Calculated properties

In₃Ga₃PSb₅ [No. 8], Pb substituting for In (next to 1 P and 3 Sb), 1/9 substitution by HSE06 (remark: doubtful) → substitution energy 1.4 eV
MgHgZn₂S₄ [No. 121], Se substituting for S, 1/16 substitution by MACE-MPA-0 (machine-learned potential) → substitution energy 0.2 eV
Ru₂As₃P [No. 6], Re substituting for Ru (next to 5 As and 1 P), 1/8 substitution by r2SCAN-L (remark: doubtful: it includes the strain energy of another functional's geometry) → substitution energy 1.2 eV
TiNb₂Mo₅ [No. 139], vanadium substituting for Ti, 1/4 substitution by BEEF-vdW (remark: doubtful: it includes the strain energy of another functional's geometry) → substitution energy 0.1 eV
rutile iridium oxide, Pb substituting for Ir, 1/8 substitution by SevenNet-0 (machine-learned potential) → substitution energy -0.3 eV
ScAl2GaO6 [R3], Sn substituting for Al (site 2 of 2), 1 in 8 by PBEsol → substitution energy 5.8 eV
KNbO3 [Amm2], W substituting for Nb, 1 in 6 by mBEEF (remark: doubtful: it includes the strain energy of another functional's geometry) → substitution energy 3.1 eV
strontium stannate [No. 167], Pb substituting for Sn, 1/8 substitution by r2SCAN+rVV10 → substitution energy 3.0 eV
In₂Ga₄BP₇ [No. 8], Si substituting for In (site 2 of 2), 1/4 substitution by r2SCAN → substitution energy 0.9 eV
β-indium monoselenide, Cd substituting for In, 1/16 substitution by SevenNet-l3i5+D3(BJ) (machine-learned potential) → substitution energy 0.5 eV
Pb5Sn2S5Se2 [Cm], Al substituting for Pb (site 1 of 5), 1 in 15 by r2SCAN → substitution energy 0.3 eV
Y2CSe [P63/mmc], N substituting for C, 1 in 8 by r2SCAN+D3(BJ) → substitution energy -2.5 eV